Computed values

We ran r2SCAN+U on Cs3U2SCl10 in I4/mmm and found that its site moments (U) is 1.54 μB and its site moments (S) is -0.12 μB.